WC run on orthorhombic CrSi2 (chromium disilicide) (Fddd), strained +3.38% in shear between [010] and [100] finished: energy difference ΔE with respect to the unstrained lattice = 7.269 meV/atom, tangential stress = 5.910 GPa
MACE-MPA-0 (machine-learned potential) run on V3FeCo4 (I4/mmm) finished: V/N = 11.4 Å3/atom
PBEsol run on orthorhombic CoCu5 (Cmmm), P = 5 GPa finished: isotropic aggregate VP = 5.512 km s⁻¹, isotropic aggregate VS = 2.688 km s⁻¹, Debye temperature from elastic constants = 405.9 K
PBEsol+D3(BJ) run on monoclinic C4H8N2S2 (C2/c) finished: electron effective mass = 1.12 m₀
rVV10 run on tetragonal TiFe2Ga (P4/mmm) finished: computed E_gap = 0.00 eV
vdW-DF-C09 run on monoclinic FeHgO (C2/m), ferromagnetic (010) planes stacked antiferromagnetically finished: maximum local spin moment = 2.577 μB
HSE06+D3 run on monoclinic POF (P2_1), ε_[001] = +3.6%, uniaxial finished: longest O–neighbour distance in the first coordination sphere = 1.644 angstrom
r2SCAN run on orthorhombic Sr2Mg2SiGe (Ima2) finished: V/N = 26.0 Å3/atom
PBEsol run on orthorhombic AgIn5 (Cmmm), biaxially strained by -1.6% in the (100) plane finished: density of states within about 0.2 eV of the Fermi energy = 0.427 states/eV per atom, energy difference ΔE with respect to the unstrained lattice = 2.492 meV/atom, average in-plane stress (σxx + σyy)/2 (tensile > 0) = -0.886 GPa
r2SCAN run on monoclinic MgHgZn2TeSe3 (Cm), Cm site ordering, fraction of unlike pairs = 50% finished: V/N = 26.6 Å3/atom
r2SCAN+D3(BJ) run on triclinic C6H6Br2N2O (P-1) finished: formation energy per atom = -0.25 eV/atom
SevenNet-0 (machine-learned potential) run on MoRu5Si4 (P4/mmm) finished: bulk modulus K = 276 GPa
PBEsol run on rhombohedral MgCd4S3Se2 (R3m) finished: harmonic mean of the directional hole effective masses = 0.290 m₀
r2SCAN run on Sc2GeO2 (I4/mmm) finished: formation energy per atom = -2.58 eV/atom
rMS-RPBEl run on orthorhombic NbIr2Co (Amm2) (remark: doubtful: it includes the strain energy of another functional's geometry) finished: formation energy per atom = -0.48 eV/atom
PBEsol run on tetragonal LaCoSb (I4_1md) finished: formation energy per atom = -0.63 eV/atom